DFT results

Crystal; Space group; Case; Functional; Result; experimental value
marcasite-type FeSe2; Pnnm; +1% biaxial strain in the (010) plane; WC; lowest q = 0 optical phonon frequency ν_opt (minus sign if imaginary) 142.9 cm⁻¹; -
rhombohedral strontium carbonate; R-3c; in the CaCO3 lattice; DFT (PBEsol); "lowest q = 0 optical phonon frequency ν_opt (minus sign if imaginary) -144.6 cm⁻¹; relative permittivity ε_r (electronic contribution, averaged over directions) 2.874; static refractive index n(0) averaged over directions 1.695; refractive index difference n_e − n_o -0.191"; "unstrained SrCO3 (aragonite type, Pnma): refractive index = 1.62 (average over the principal directions); unstrained SrCO3 (strontianite, Pnma): size of the birefringence = 0.15 (single crystal, at 589 nm)"
Fe3Al; Fm-3m; -; DFT (PBEsol); lowest q = 0 optical phonon frequency ν_opt (minus sign if imaginary) 217.6 cm⁻¹; -
hexagonal diamond silicon; P6_3/mmc; under uniaxial strain of +2.4% in the [0001] direction, other dimensions fixed; PET-OMAD-S (machine-learned potential); lowest q = 0 optical phonon frequency ν_opt (minus sign if imaginary) 99.71 cm⁻¹; -
InCu3O2; R-3m; at 7.5 GPa; PET-OMAD-S (machine-learned potential); lowest q = 0 optical phonon frequency ν_opt (minus sign if imaginary) 75.61 cm⁻¹; -
tetragonal Cd4AgRh; I4/mmm; -; DFT (PBE); lowest q = 0 optical phonon frequency ν_opt (minus sign if imaginary) 22.62 cm⁻¹; -
trigonal ZnCdSSe; P3m1; -2.25% biaxial strain parallel to (0001), zero out-of-plane strain; DFT-LDA; lowest q = 0 optical phonon frequency ν_opt (minus sign if imaginary) 38.85 cm⁻¹; -
rhombohedral AlGa4PAs4; R3m; -; GFN1-xTB (tight binding); lowest q = 0 optical phonon frequency ν_opt (minus sign if imaginary) 36.71 cm⁻¹; -